Computed values

film of monoclinic CuAl (11-2) on monoclinic SrBiO<sub>3</sub> (10-1) by r2SCAN+rVV10 (remark: this method failed a lab check: work of separation) → W<sub>sep</sub> 2.96 J/m^2
R-3m B(11-20) on Ia-3 In2O3(110) by r2SCAN+rVV10 → W<sub>sep</sub> 3.04 J/m^2, shortest interatomic distance across the interface 1.40 Å, interface dipole (ID) -0.10 eV
film of hexagonal Zr (10-11) on tetragonal Mo<sub>2</sub>N (001) by r2SCAN+rVV10 → W<sub>sep</sub> 4.34 J/m^2, shortest interatomic distance across the interface 2.23 Å, work function of the film minus that of the substrate 0.24 eV
CuZn (110) on RuSi (110) by r2SCAN+rVV10 → W<sub>sep</sub> 2.98 J/m^2, effective work of adhesion min(W<sub>sep</sub>, 2γ_metal) 2.98 J/m^2, θ<sub>c</sub> 32 °, interfacial distance 2.11 Å